{"formula": "4H-carborundum", "sg": "P6_3mc", "case": "P63mc starting geometry", "xc": "non-SCC DFTB (tight binding)", "relative energy vs. the R3m polymorph [meV atom⁻¹]": 3.43}